With HISS, we obtain for an O vacancy close to the o-Hf0.5Zr0.5O2(100)/a-SiO2 heterointerface (4.5 Å into the orthorhombic Hf0.5Zr0.5O2 from interface 2, at a site bonded to 1 Hf + 2 Zr) (remark: one site in one model; the same calculation in HSE06 missed its lab check) an effective correlation energy U (charge +1) of 0.38 eV, an effective correlation energy U (charge 0) of 1.16 eV and an effective correlation energy U (charge -1) of 0.08 eV.